When an isolated pair of neutral Zn and Sr atoms (lowest electronic state found, spin-unrestricted) is calculated with scalar-relativistic PBE0 (remark: unlike r2SCAN's), the net number of unpaired electrons at 0.25 Å is 0.00 and the net number of unpaired electrons at 2.6 Å is 0.00.

When an isolated pair of neutral S and V atoms (lowest electronic state found, spin-unrestricted) is calculated with scalar-relativistic ωB97M-V (remark: unlike r2SCAN's), the net number of unpaired electrons at 0.2 Å is 1, the net number of unpaired electrons at 1 Å is 3, the net number of unpaired electrons at 1.1 Å is 3, the net number of unpaired electrons at 1.3 Å is 1, the net number of unpaired electrons at 1.4 Å is 1 and the net number of unpaired electrons at 1.5 Å is 1.

We ran scalar-relativistic LDA on a free pair of neutral neon and thallium atoms (lowest unrestricted SCF solution located) (remark: unlike r2SCAN's) and found that its net number of unpaired electrons at 0.9 Å is 1 and its net number of unpaired electrons at 1.1 Å is 1.

When an isolated pair of neutral K and Bi atoms (lowest electronic state found, spin-unrestricted) is calculated with scalar-relativistic MP2 (remark: unlike r2SCAN's), the net number of unpaired electrons at 0.9 Å is 0.00.